Calculated properties

Within DFT-r2SCAN, calcium magnesium oxide [#123] is found to have a magnetization M of 0.00 Bohr magnetons per atom. Within DFT-r2SCAN, Ca2AgTaO6 [P21/m] is found to have a magnetization M of 0.00 Bohr magnetons per atom. Within DFT-PBEsol, NiMg3O4 [#139] is found to have a magnetization M of 0.00 Bohr magnetons per atom. TaNi2O4 [#10] was studied in r²SCAN+U, where its magnetization M equals 0.00 Bohr magnetons per atom. Sr2FeTi2N5 [Immm] was studied in DFT-r2SCAN, where its magnetization M equals 0.00 Bohr magnetons per atom. Within DFT-r2SCAN, AlMnB [#63] is found to have a magnetization M of 0.00 Bohr magnetons per atom. Hf2S5 [#51] was studied in r²SCAN+rVV10, where its magnetization M equals 0.00 Bohr magnetons per atom. Within DFT-r2SCAN, AlCuBPN4 [#82] is found to have a magnetization M of 0.00 Bohr magnetons per atom. Within r²SCAN+rVV10, titanium tetrafluoride [#113] is found to have a magnetization M of 0.00 Bohr magnetons per atom. Within r²SCAN+U, V3Al2O6 [#12] (remark: the magnetic order is undecided) is found to have a magnetization M of 0.00 Bohr magnetons per atom. Within DFT-r2SCAN, Mg2SrO3 [#59] is found to have a magnetization M of 0.00 Bohr magnetons per atom. silver gallium oxide [#122] was studied in DFT-r2SCAN, where its magnetization M equals 0.00 Bohr magnetons per atom. Within DFT-r2SCAN, GdBaO [#129] (remark: the magnetic order is undecided) is found to have a magnetization M of 0.11 Bohr magnetons per atom. AgCd2P2O8 [#108] was studied in DFT-r2SCAN, where its magnetization M equals 0.00 Bohr magnetons per atom. Mn2Nb [#194] was studied in DFT-PBEsol (remark: the magnetic order is undecided), where its magnetization M equals 0.00 Bohr magnetons per atom. Within DFT-r2SCAN, Ga3TiSi2 [#65] is found to have a magnetization M of 0.00 Bohr magnetons per atom.